Simulation summary

ScYAlN₃ (Cc) by DFT (PBEsol) (remark: doubtful) -> hole effective mass (harmonic mean over directions) 1.408 m_0
Sc₃Al₂N₅ (Immm) by DFT (PBE) -> hole effective mass (harmonic mean over directions) 0.403 m_0, Hill shear modulus 153.2 GPa, aggregate Young's modulus Y (VRH) 369.1 GPa